Simulation summary

Q: What does r2SCAN+rVV10 give for MgZn₂P₂ (space group P4₂/nmc)?
A: The net magnetization is 0.00 μB per atom.

Q: What does r2SCAN+rVV10 give for the (230) surface of ordered Mg₀.₂₅Cd₀.₇₅S (space group Pmn2₁)?
A: The specific surface energy is 0.60 J m-2.

Q: What does r2SCAN+rVV10 give for Ti₅O₂ (space group C2/m)?
A: The mean imaginary relative permittivity ε″ due to interband transitions in the 800–2500 nm range is 31.3, the average C_abs/V of a small sphere in water (λ = 700–1350 nm) is 4.4 μm² per μm³ and the average C_abs/V of a small sphere in water (λ = 400–700 nm) is 14.3 μm² per μm³.

Q: What does r2SCAN give for the (010) surface of TaMo3 (space group Immm)?
A: The specific surface energy is 3.02 J m-2.

Task: estimate the r2SCAN+U result for Ni2Mn3O8 (space group R-3m).
Answer: mass density 4.88 g/cm³ and energy above the lowest-energy combination of other phases 51 meV per atom

Task: estimate the a model fitted to full electron-phonon transport (PBEsol, on bands fitted to HSE06's) result for CaCuSF (space group P4/nmm).
Answer: peak directionally averaged thermoelectric power factor for electrons, predicted by a model fit to full matrix elements 2.2 μW/(cm K²)

Q: What does r2SCAN, with independent particles give for PrHg₆ (space group P4/mmm)?
A: The thin-film extinction coefficient (k) at λ = 193 nm is 1.39 and the refractive index n of the film at 193 nm is 0.82.

Task: estimate the r2SCAN result for the (210) surface of Sn₆SiO₈ (space group F-43m).
Answer: specific surface energy 0.50 J m-2